| formula | space group | method | remark | result |
|---|---|---|---|---|
| WLu₆O₁₂ | R3̄, #148 | Boltzmann equation in r2SCAN | - | ratio of coherence conductivity κc to total lattice thermal conductivity κL at 300 K (BTE with the r2SCAN functional) 11.49 %; max/min LTC anisotropy at 300 K (DFT-r2SCAN + BTE) 1.31; minimum principal component of κph(300 K) from the BTE at the r²SCAN level 3.72 W/mK; average phonon broadening relative to mode frequency at 300 K from the BTE with the r2SCAN functional 2.46 %; r2SCAN direction-averaged lattice thermal conductivity κL at 300 K 4.1 W/mK |
| AgAlO2 | P63/mmc | Boltzmann equation in r2SCAN | - | ratio of coherence conductivity κc to total lattice thermal conductivity κL at 300 K (BTE with the r2SCAN functional) 0.50 %; max/min LTC anisotropy at 300 K (DFT-r2SCAN + BTE) 1.13; minimum principal component of κph(300 K) from the BTE at the r²SCAN level 39.37 W/mK; average phonon broadening relative to mode frequency at 300 K from the BTE with the r2SCAN functional 0.85 %; isotropic average of the lattice thermal conductivity tensor at 300 K (Boltzmann transport, r2SCAN meta-GGA) 42.88 W/mK; r²SCAN κl,avg at T = 300 K and grain size d = 20 nm 14.3 W/mK |
| CuMgInTe3 | Cm | Boltzmann equation in r2SCAN+rVV10 | - | ratio of coherence conductivity κc to total lattice thermal conductivity κL at 300 K (BTE with the r2SCAN functional) 0.69 %; max/min LTC anisotropy at 300 K (DFT-r2SCAN + BTE) 1.31; minimum principal component of κph(300 K) from the BTE at the r²SCAN level 5.50 W/mK; average phonon broadening relative to mode frequency at 300 K from the BTE with the r2SCAN functional 1.36 %; isotropic average of the lattice thermal conductivity tensor at 300 K (Boltzmann transport, r2SCAN meta-GGA) 6.19 W/mK |
| Mg₂Cu₃SbO₆ | R3̄c, #167 | Boltzmann equation in r2SCAN | - | ratio of coherence conductivity κc to total lattice thermal conductivity κL at 300 K (BTE with the r2SCAN functional) 3.05 %; r2SCAN anisotropy ratio (max/min) of the lattice thermal conductivity κL at 300 K 1.2; lowest directional κL at 300 K (r2SCAN) 13.46 W/mK; mean phonon Γ/ω (r2SCAN, 300 K) 1.1 %; isotropic average of the lattice thermal conductivity tensor at 300 K (Boltzmann transport, r2SCAN meta-GGA) 14.27 W/mK |
| Ga₂InSe₄ | Cc, #9 | Boltzmann equation in r2SCAN+rVV10 | - | ratio of coherence conductivity κc to total lattice thermal conductivity κL at 300 K (BTE with the r2SCAN functional) 11.00 %; max/min LTC anisotropy at 300 K (DFT-r2SCAN + BTE) 1.21; minimum principal component of κph(300 K) from the BTE at the r²SCAN level 1.04 W/mK; average phonon broadening relative to mode frequency at 300 K from the BTE with the r2SCAN functional 1.70 %; average lattice thermal conductivity at 300 K (r2SCAN+rVV10) 1.18 W/mK |
| SnGa₃LiP₄ | P3m1, #156 | Boltzmann equation in r2SCAN+rVV10 | - | ratio of coherence conductivity κc to total lattice thermal conductivity κL at 300 K (BTE with the r2SCAN functional) 0.97 %; κ_lat anisotropy (most conductive over least conductive direction) at T = 300 K in r2SCAN with a dispersion correction 8.3; vdW-corrected r2SCAN phonon thermal conductivity κph in the direction of poorest heat conduction at 300 K 1.74 W/mK; average frequency-normalised phonon broadening at 300 K from r2SCAN including dispersion interactions 2.1 %; isotropic average of the lattice thermal conductivity tensor at 300 K (Boltzmann transport, r2SCAN meta-GGA) 10.14 W/mK |
| BiZnO3 | R3 | Boltzmann equation in r2SCAN | - | ratio of coherence conductivity κc to total lattice thermal conductivity κL at 300 K (BTE with the r2SCAN functional) 27.77 %; r2SCAN anisotropy ratio (max/min) of the lattice thermal conductivity κL at 300 K 1.1; lowest directional κL at 300 K (r2SCAN) 1.90 W/mK; mean phonon Γ/ω (r2SCAN, 300 K) 6.9 %; isotropic average of the lattice thermal conductivity tensor at 300 K (Boltzmann transport, r2SCAN meta-GGA) 1.99 W/mK |
| PtSrTeO₆ | P312, #149 | Boltzmann equation in r2SCAN | - | ratio of coherence conductivity κc to total lattice thermal conductivity κL at 300 K (BTE with the r2SCAN functional) 1.19 %; max/min LTC anisotropy at 300 K (DFT-r2SCAN + BTE) 2.88; minimum principal component of κph(300 K) from the BTE at the r²SCAN level 4.39 W/mK; average phonon broadening relative to mode frequency at 300 K from the BTE with the r2SCAN functional 0.77 %; r2SCAN direction-averaged lattice thermal conductivity κL at 300 K 9.9 W/mK |
| Mo₃WSe₈ | P6̄m2, #187 | Boltzmann equation in r2SCAN+rVV10 | relaxed again to a volume 10% larger than its try's | ratio of coherence conductivity κc to total lattice thermal conductivity κL at 300 K (BTE with the r2SCAN functional) 0.15 %; max/min LTC anisotropy at 300 K (DFT-r2SCAN + BTE) 35.30; vdW-corrected r2SCAN phonon thermal conductivity κph in the direction of poorest heat conduction at 300 K 1.42 W/mK; average frequency-normalised phonon broadening at 300 K from r2SCAN including dispersion interactions 0.3 %; isotropic average of the lattice thermal conductivity tensor at 300 K (Boltzmann transport, r2SCAN meta-GGA) 33.93 W/mK |
| beryllium selenide | P6₃mc, #186 | Boltzmann equation in r2SCAN | - | ratio of coherence conductivity κc to total lattice thermal conductivity κL at 300 K (BTE with the r2SCAN functional) 0.14 %; max/min LTC anisotropy at 300 K (DFT-r2SCAN + BTE) 1.26; minimum principal component of κph(300 K) from the BTE at the r²SCAN level 63.67 W/mK; average phonon broadening relative to mode frequency at 300 K from the BTE with the r2SCAN functional 0.20 %; r2SCAN direction-averaged lattice thermal conductivity κL at 300 K 74.5 W/mK |
| tungsten sulfide selenide | Pnnm, #58 | Boltzmann equation in r2SCAN+D4 | - | ratio of coherence conductivity κc to total lattice thermal conductivity κL at 300 K (BTE with the r2SCAN functional) 0.00 %; isotropic average of the lattice thermal conductivity tensor at 300 K (Boltzmann transport, r2SCAN meta-GGA) 48.27 W/mK; average frequency-normalised phonon broadening at 300 K from r2SCAN including dispersion interactions 0.2 %; minimum principal component of κph(300 K) from the BTE at the r²SCAN level 2.36 W/mK; κ_lat anisotropy (most conductive over least conductive direction) at T = 300 K in r2SCAN with a dispersion correction 34.0 |
| K2Zn3Sn2Sb6 | I-4 | Boltzmann equation in r2SCAN | - | ratio of coherence conductivity κc to total lattice thermal conductivity κL at 300 K (BTE with the r2SCAN functional) 18.50 %; max/min LTC anisotropy at 300 K (DFT-r2SCAN + BTE) 1.22; minimum principal component of κph(300 K) from the BTE at the r²SCAN level 0.65 W/mK; average phonon broadening relative to mode frequency at 300 K from the BTE with the r2SCAN functional 3.14 %; isotropic average of the lattice thermal conductivity tensor at 300 K (Boltzmann transport, r2SCAN meta-GGA) 0.74 W/mK |
| Ga2Te5 | Cmc21 | Boltzmann equation in r2SCAN+rVV10 | - | ratio of coherence conductivity κc to total lattice thermal conductivity κL at 300 K (BTE with the r2SCAN functional) 2.65 %; max/min LTC anisotropy at 300 K (DFT-r2SCAN + BTE) 7.93; minimum principal component of κph(300 K) from the BTE at the r²SCAN level 0.75 W/mK; average phonon broadening relative to mode frequency at 300 K from the BTE with the r2SCAN functional 1.43 %; isotropic average of the lattice thermal conductivity tensor at 300 K (Boltzmann transport, r2SCAN meta-GGA) 2.70 W/mK |
| AlCo₃O₆ | Pc, #7 | Boltzmann equation in r2SCAN | - | ratio of coherence conductivity κc to total lattice thermal conductivity κL at 300 K (BTE with the r2SCAN functional) 0.36 %; max/min LTC anisotropy at 300 K (DFT-r2SCAN + BTE) 1.26; minimum principal component of κph(300 K) from the BTE at the r²SCAN level 54.41 W/mK; average phonon broadening relative to mode frequency at 300 K from the BTE with the r2SCAN functional 0.33 %; isotropic average of the lattice thermal conductivity tensor at 300 K (Boltzmann transport, r2SCAN meta-GGA) 61.78 W/mK; r²SCAN κl,avg at T = 300 K and grain size d = 20 nm 11.2 W/mK |
| GaBe₂LiSe₄ | Pc, #7 | Boltzmann equation in r2SCAN+rVV10 | - | ratio of coherence conductivity κc to total lattice thermal conductivity κL at 300 K (BTE with the r2SCAN functional) 0.63 %; max/min LTC anisotropy at 300 K (DFT-r2SCAN + BTE) 1.20; minimum principal component of κph(300 K) from the BTE at the r²SCAN level 12.96 W/mK; average phonon broadening relative to mode frequency at 300 K from the BTE with the r2SCAN functional 0.75 %; average lattice thermal conductivity at 300 K (r2SCAN+rVV10) 14.4 W/mK |
| Al5C3N | P63/mmc | Boltzmann equation in r2SCAN | - | ratio of coherence conductivity κc to total lattice thermal conductivity κL at 300 K (BTE with the r2SCAN functional) 4.08 %; max/min LTC anisotropy at 300 K (DFT-r2SCAN + BTE) 1.06; minimum principal component of κph(300 K) from the BTE at the r²SCAN level 15.15 W/mK; average phonon broadening relative to mode frequency at 300 K from the BTE with the r2SCAN functional 1.97 %; isotropic average of the lattice thermal conductivity tensor at 300 K (Boltzmann transport, r2SCAN meta-GGA) 15.76 W/mK |
| ZnCdSbAs | P2₁/c, #14 | Boltzmann equation in r2SCAN | - | ratio of coherence conductivity κc to total lattice thermal conductivity κL at 300 K (BTE with the r2SCAN functional) 11.08 %; average phonon broadening relative to mode frequency at 300 K from the BTE with the r2SCAN functional 4.50 % |
| ScAsTe | Pnma, #62 | Boltzmann equation in r2SCAN | - | ratio of coherence conductivity κc to total lattice thermal conductivity κL at 300 K (BTE with the r2SCAN functional) 3.61 %; max/min LTC anisotropy at 300 K (DFT-r2SCAN + BTE) 1.70; minimum principal component of κph(300 K) from the BTE at the r²SCAN level 3.39 W/mK; average phonon broadening relative to mode frequency at 300 K from the BTE with the r2SCAN functional 1.08 %; r2SCAN direction-averaged lattice thermal conductivity κL at 300 K 4.5 W/mK |
| ZnCd₂HgMg₄Sb₁₆ | P1, #1 | Boltzmann equation in r2SCAN+rVV10 | - | ratio of coherence conductivity κc to total lattice thermal conductivity κL at 300 K (BTE with the r2SCAN functional) 4.03 %; max/min LTC anisotropy at 300 K (DFT-r2SCAN + BTE) 1.53; minimum principal component of κph(300 K) from the BTE at the r²SCAN level 1.78 W/mK; average phonon broadening relative to mode frequency at 300 K from the BTE with the r2SCAN functional 1.47 %; isotropic average of the lattice thermal conductivity tensor at 300 K (Boltzmann transport, r2SCAN meta-GGA) 2.11 W/mK |
| Ga₄SiO₈ | C2/m, #12 | Boltzmann equation in r2SCAN | - | ratio of coherence conductivity κc to total lattice thermal conductivity κL at 300 K (BTE with the r2SCAN functional) 4.24 %; max/min LTC anisotropy at 300 K (DFT-r2SCAN + BTE) 2.18; minimum principal component of κph(300 K) from the BTE at the r²SCAN level 7.47 W/mK; average phonon broadening relative to mode frequency at 300 K from the BTE with the r2SCAN functional 2.37 %; r2SCAN direction-averaged lattice thermal conductivity κL at 300 K 11.3 W/mK |
| CdAl2SiN4 | Pnma | Boltzmann equation in r2SCAN+rVV10 | - | ratio of coherence conductivity κc to total lattice thermal conductivity κL at 300 K (BTE with the r2SCAN functional) 0.98 %; max/min LTC anisotropy at 300 K (DFT-r2SCAN + BTE) 1.40; minimum principal component of κph(300 K) from the BTE at the r²SCAN level 29.68 W/mK; average phonon broadening relative to mode frequency at 300 K from the BTE with the r2SCAN functional 0.46 %; average lattice thermal conductivity at 300 K (r2SCAN+rVV10) 36.2 W/mK |
| Hf₂La₂O₅S₂ | I4/mmm, #139 | Boltzmann equation in r2SCAN | - | ratio of coherence conductivity κc to total lattice thermal conductivity κL at 300 K (BTE with the r2SCAN functional) 2.64 %; max/min LTC anisotropy at 300 K (DFT-r2SCAN + BTE) 2.45; minimum principal component of κph(300 K) from the BTE at the r²SCAN level 4.86 W/mK; average phonon broadening relative to mode frequency at 300 K from the BTE with the r2SCAN functional 1.62 %; r2SCAN direction-averaged lattice thermal conductivity κL at 300 K 9.6 W/mK |
| SrSiTeO6 | P312 | Boltzmann equation in r2SCAN | - | ratio of coherence conductivity κc to total lattice thermal conductivity κL at 300 K (BTE with the r2SCAN functional) 1.59 %; max/min LTC anisotropy at 300 K (DFT-r2SCAN + BTE) 2.06; minimum principal component of κph(300 K) from the BTE at the r²SCAN level 6.29 W/mK; average phonon broadening relative to mode frequency at 300 K from the BTE with the r2SCAN functional 0.94 %; r2SCAN direction-averaged lattice thermal conductivity κL at 300 K 10.74 W/mK |
| Nb₃CuO₈ | P2₁/c, #14 | Boltzmann equation in r2SCAN | - | ratio of coherence conductivity κc to total lattice thermal conductivity κL at 300 K (BTE with the r2SCAN functional) 36.42 %; max/min LTC anisotropy at 300 K (DFT-r2SCAN + BTE) 1.70; minimum principal component of κph(300 K) from the BTE at the r²SCAN level 1.50 W/mK; average phonon broadening relative to mode frequency at 300 K from the BTE with the r2SCAN functional 4.00 %; isotropic average of the lattice thermal conductivity tensor at 300 K (Boltzmann transport, r2SCAN meta-GGA) 2.00 W/mK |